{"formula": "Ca2Sb2O7", "sg": "No. 12", "xc": "r²SCAN+D3(BJ)", "lowest Γ-point phonon frequency excluding acoustic modes (imaginary reported as negative) [cm^-1]": 81.22, "average electronic part of the relative permittivity": 3.118, "directionally averaged long-wavelength refractive index": 1.766}